Calculated properties

ordered AlP0.5Sb0.5 (space group I-42d) by BEEF-vdW -> calculated energy band gap 1.39 eV
Ir2Pt (space group P-3m1), (0001) face, 13.4 Å thick film by PBEsol -> calculated energy band gap 0.00 eV
Mg2Zr2Zn, (001) film, about 10 Å thick (on the ordered crystal's own axes), with Hg for the outermost Mg by HISS+SOC -> calculated energy band gap 0.00 eV
BaMgAu2Ga (space group I-4m2) by PBEsol -> calculated energy band gap 0.00 eV
ordered CuS0.5Te0.5 (space group I-42d), (110) face, 7.7 Å thick film by r²SCAN -> calculated energy band gap 0.00 eV
Li4CaSb2 (space group R-3m), (11-20) face, 9.3 Å thick film by HSE06 -> calculated energy band gap 1.60 eV
Pt5Al (space group P4/mmm) by MGGAC -> calculated energy band gap 0.00 eV
MgBeHg4S6 (space group Cm) by revPBE0 -> calculated energy band gap 2.37 eV
Pb2RuBiO6, thin film exposing the (001) face, thickness: approx. 8 Å, indexing: ordered cell by HSE06 (remark: not the ground state; doubtful) -> calculated energy band gap 1.51 eV
Rh3Cu7 (space group C2/m), (100) face, 12.9 Å thick film by SG4 -> calculated energy band gap 0.00 eV
MoReS4 (space group Cm), free-standing 2D crystal, number of layers: 2 by HSE06+D3(BJ) -> calculated energy band gap 0.86 eV
Pd8Si2S (space group C2/m), (110) face, 3.8 Å thick film by HSE06 -> calculated energy band gap 0.00 eV
ordered Mg0.4Zn0.6S0.2Te0.8 (space group R3m) by HSE06 -> calculated energy band gap 2.12 eV
Y5PdCu4 (space group P4/mmm), (110) surface, 7.3 Å film by HSE06 -> calculated energy band gap 0.00 eV
RbGaP (space group C2/m), (010) surface, 5.9 Å film by r²SCAN -> calculated energy band gap 0.43 eV
Pd2NiTe4 (space group C2/m), (010) face, 10.2 Å thick film by PBEsol -> calculated energy band gap 0.00 eV
CaPtAl (space group Pnma) by HSE06 -> calculated energy band gap 0.00 eV
alpha-cristobalite silica (space group P4_12_12), (101) face, 12.3 Å thick film by HSE06 -> calculated energy band gap 7.33 eV [lab value: bulk SiO2 (amorphous, fused silica): band gap = 9.0 eV (298 K)]
ytterbium arsenate (space group I4_1/amd) by r2SCAN0 (remark: 4f levels left out) -> calculated energy band gap 7.16 eV
Ti3Ru2Pt (space group P4/mmm), (101) surface, 8.8 Å film by HSE06 -> calculated energy band gap 0.00 eV
Cs3InBr4 (space group I4/mmm) by r²SCAN -> calculated energy band gap 3.24 eV
W2VReS8 (space group Imm2) by r2SCAN+rVV10 -> calculated energy band gap 0.56 eV
Hf2Al (space group I4/mcm), (100) face, 13.5 Å thick film by PBEsol -> calculated energy band gap 0.00 eV
Sc3GaO, thin film exposing the (110) face, thickness: approx. 13 Å, indexing: ordered cell by BEEF-vdW -> calculated energy band gap 0.00 eV